Simulation summary

clean (111) surface of aluminum, surface Al atom (bonded to 9 Al, and to C of the adsorbate; 0.1 Å above the adsorbate-free surface's top heavy atom) beside the adsorbed product of the step W(CO)6 → W(CO)5* + CO*, coverage 0.91 × 10¹⁴ cm⁻² by RPBE ΔSCF on r2SCAN+rVV10 geometries (remark: its lab check passed, but had no case like this; the product may have lower forms) → core-level Al 2p3/2 binding energy (from the Fermi level, calibrated to one measured line) 72.93 eV, core-level Al 2p3/2 binding-energy shift (relative to the substrate's own line) 0.29 eV
hydroxylated α-Al2O3(0001), with 15.3 bridging OH per nm², Al atom (bonded to 3 H and N, and to O of the surface) of intact adsorbed AlH3(NMe3), coverage 0.73 per nm² by PBEsol ΔSCF on r2SCAN+rVV10 geometries (remark: its lab check passed, but had no case like this; its calibration, in a metal, may not carry over) → core-level Al 2p3/2 binding energy (from the vacuum level of the adsorbate-free surface, calibrated to one measured line) 77.30 eV
clean AlN(10-10) slab, Al atom (in C4H10Al; bonded to 2 C, and to 2 N of the surface) of reacted AlEt3 (split into C4H10Al (on Al and N) and C2H5 (on Al)), coverage 1.08 × 10¹⁴ cm⁻² by r2SCAN ΔSCF on r2SCAN+rVV10 geometries (remark: its lab check passed, but had no case like this; its calibration, in a metal, may not carry over; other products may be lower) → core-level Al 2p3/2 binding energy (from the vacuum level of the adsorbate-free surface, calibrated to one measured line) 78.47 eV